{"compound": "clean α-Al2O3(0001) surface", "system": "surface Al atom (bonded to 5 O; 0.7 Å below the adsorbate-free surface's top heavy atom) beside reacted SiCl2 (split into Si (on O) and 2 × Cl (on Al)), θ = 0.73 nm⁻²", "method": "r2SCAN on r2SCAN+rVV10 geometries", "remark": "other products may be lower", "initial-state Bader charge of Al (no core hole) [e]": 2.48, "atoms-in-molecules (AIM) charge on Al with the core vacancy present and its charge counted [e]": 2.92}